DFT results

Mg3Au4Al2 (space group C2/m, monoclinic); DFT (r2SCAN); average Bader charge of Mg 1.62 e; average Bader charge of Au -2.05 e; average Bader charge of Al 1.67 e
Fe4CoRh3 (space group P4/mmm, tetragonal); DFT (r2SCAN); unscreened intraband plasma energy 5.35 eV; minimum unscreened plasma energy over polarizations 5.17 eV; solar absorptance at zero transmittance 41 %; visible light transmittance of a 10 nm film 17 %; spectral extent of optical hyperbolicity 0.00 eV; average interband dielectric loss factor ε″ over the 800–2500 nm band 23
K3Cr(CO3)(PO4) (space group P21/m); r²SCAN+U; NN C–O separation 1.28 angstrom; NN P–O separation 1.52 angstrom; NN Cr–O separation 2.02 angstrom; NN K–O separation 2.58 angstrom
Fe2Pd3Pt4 (space group C2/m, monoclinic); DFT (r2SCAN); plasma energy 4.18 eV; Fermi velocity vF (rms) 3.71 ×10⁵ m/s; ρλ 13.0 ×10⁻¹⁶ Ω m²; minimum plasma frequency 3.93 eV; largest intraband plasma frequency 4.40 eV; resistivity–mean free path product along the best axis 12.3 ×10⁻¹⁶ Ω m²
Ga2SnTe4 (space group Cccm, orthorhombic); hybrid DFT (HSE06); calculated direct band gap 1.22 eV; calculated Eg (with SOC) 1.00 eV; calculated min. direct gap (incl. SOC) 1.14 eV
Sr2H2Po (space group I4/mmm, tetragonal); DFT (r2SCAN); zz component of the Sr electric-field-gradient tensor in its principal axis system 2.69 ×10²¹ V/m²; (Vxx − Vyy)/Vzz at the Sr site 0.00; magnitude of the Sr quadrupole coupling constant 19.8 MHz; position of the highest-frequency peak in the strontium NQR spectrum 3.31 MHz; zz component of the H electric-field-gradient tensor in its principal axis system -0.052 ×10²¹ V/m²; (Vxx − Vyy)/Vzz at the H site 0.00
Ca4Cu (space group C2/m, monoclinic); DFT (r2SCAN); imaginary part of the interband dielectric function at 0.5 eV 89; imaginary part of the interband dielectric function at 0.75 eV 44; imaginary part of the interband dielectric function at 1 eV 24; imaginary part of the interband dielectric function at 1.25 eV 12; imaginary part of the interband dielectric function at 1.5 eV 7.5; imaginary part of the interband dielectric function at 2 eV 3.8
SrCaPt4 (space group F-43m); DFT (r2SCAN) (remark: metallic, and in good metals electrons carry most of the heat); B/G 2.37; longitudinal wave speed cL 4.09 km/s; shear-wave speed cs 2.12 km/s; average elastic wave velocity vm 2.38 km/s; θD 264 K; minimum lattice thermal conductivity κ_min 0.64 W/m-K
NbFeNiRh (space group Pmmm); DFT (r2SCAN); average interband dielectric loss factor ε″ over the 800–2500 nm band 32
La2PdSi3 (space group P6/mmm, hexagonal); DFT (r2SCAN) (remark: metallic, and in good metals electrons carry most of the heat); B/G 1.55; longitudinal wave speed cL 5.50 km/s; shear-wave speed cs 3.24 km/s; average elastic wave velocity vm 3.59 km/s; θD 381 K; minimum lattice thermal conductivity κ_min 0.85 W/m-K
Hf2AlB6 (space group P6/mmm, hexagonal); DFT (r2SCAN); plasma energy 5.45 eV; Fermi velocity vF (rms) 8.65 ×10⁵ m/s; ρλ 14.6 ×10⁻¹⁶ Ω m²; minimum plasma frequency 5.28 eV; largest intraband plasma frequency 5.54 eV; resistivity–mean free path product along the best axis 14.2 ×10⁻¹⁶ Ω m²
Gd3Sb5O12 (space group I-43m, cubic); DFT (r2SCAN); net magnetic moment μ 0.35 μ_B/atom
Rb2MgI2Cl2 (space group I4/mmm, tetragonal); r²SCAN+rVV10 shifted to the HSE06 gap; long-wavelength refractive index 1.79; ε∞ 3.19; real refractive index (589 nm) 1.82; birefringence in the long-wavelength limit 0.041; double refraction for 589 nm light 0.049; constringence 32
La3MgAl8 (space group R3m); DFT (r2SCAN); per-atom electron population of the occupied La(5d) states 2.5; occupied La 5d band center relative to the Fermi level -2.11 eV; per-atom electron population of the occupied La(4f) states 0.2; occupied La 4f band center relative to the Fermi level -1.35 eV; per-atom electron population of the occupied Al(3p) states 2.2; occupied Al 3p band center relative to the Fermi level -3.02 eV
K3H2Cl (space group P-3m1, trigonal); r²SCAN+rVV10; mean K Bader volume 23.3 Å^3; mean H Bader volume 22.2 Å^3; mean Cl Bader volume 36.6 Å^3
PtCuAu2 (space group P4mm, tetragonal); DFT (r2SCAN); cell volume per atom 15.4 Å³ per atom